Simulation summary

With r²SCAN, we obtain for monoclinic TaRuO4 (C2/m) (spin-restricted) a formation enthalpy of -2.12 eV/atom.

With r²SCAN, we obtain for orthorhombic Rh4La2SrAs4 (Pmmm) a formation enthalpy of -1.10 eV/atom.

Calculations on cubic Ti2Tl2O7 (Fd-3m) with r2SCAN+U yield a formation enthalpy of -2.13 eV/atom.

Calculations on monoclinic VTaCa2O6 (P2_1/c) with HSE yield a formation enthalpy of -3.09 eV/atom.

With r²SCAN, we obtain for hexagonal TaTi3O3N (P-62m) a formation enthalpy of -2.42 eV/atom.

With r2SCAN+rVV10, we obtain for triclinic Mo2InO4 (P-1) a formation enthalpy of -1.76 eV/atom.

With r²SCAN, we obtain for rhombohedral Al2Fe4Ta (R-3m) a formation enthalpy of -0.21 eV/atom.

Calculations on monoclinic Hf8YCaC3N7 (P2/m) with r²SCAN yield a formation enthalpy of -1.72 eV/atom.

Calculations on LiCu3 (Pmmn) with r²SCAN yield a formation enthalpy of 0.00 eV/atom.

With HSE, we obtain for triclinic RhPb15S32 (P1) a formation enthalpy of -0.31 eV/atom.

Calculations on Ba4CaLaFe6O16 (P4/mmm) with r2SCAN+U yield a formation enthalpy of -2.44 eV/atom.

Calculations on hexagonal Fe3BaSi3 (P6_3/m) with r²SCAN yield a formation enthalpy of -0.05 eV/atom.

Calculations on LiNiBi (P63/mmc) with r2SCAN+rVV10 yield a formation enthalpy of -0.17 eV/atom.

With r²SCAN, we obtain for hexagonal Pd3Zr25Ge12 (P6_3/mcm) a formation enthalpy of -0.77 eV/atom.

Calculations on Ho8Al4Ge8H (P4) (no spin) with r²SCAN yield a formation enthalpy of -0.76 eV/atom.

With r²SCAN, we obtain for orthorhombic Ir2CaSi2 (Pnma) a formation enthalpy of -0.86 eV/atom.

With r²SCAN, we obtain for orthorhombic ordered Cd0.5Zn0.5S (Pna2_1) a formation enthalpy of -0.89 eV/atom.

Calculations on Ni6PtGe (Fm-3m) with r²SCAN yield a formation enthalpy of -0.15 eV/atom.

Calculations on RhTi3Te5 (P63mc) with r2SCAN+rVV10 yield a formation enthalpy of -0.69 eV/atom.

Calculations on GdSc23SbTe11S24 (Pm) with r2SCAN+rVV10 yield a formation enthalpy of -1.90 eV/atom.

Calculations on Bi2CdSe4 (Fd-3m) with r2SCAN+rVV10 yield a formation enthalpy of -0.48 eV/atom.

Calculations on CdSe (Pa-3) with r2SCAN+rVV10 yield a formation enthalpy of -0.67 eV/atom. In experiments on CdSe (P63mc), the formation enthalpy is -144.8 kJ/mol.

With HSE, we obtain for triclinic NiPb15S32 (P1) (spin-restricted) a formation enthalpy of -0.31 eV/atom.

With r2SCAN+rVV10, we obtain for NaCaHO (Pm) a formation enthalpy of -1.77 eV/atom.